First-principles data

Calculations on ScZrCo4 (space group F-43m) with PBEsol yield a formation energy of -0.38 eV/atom.
Calculations on CrVO3 (space group No. 155) (under biaxial strain of +2% in the (0001) plane) with WC yield a magnetic moment of 0.00 μB/atom.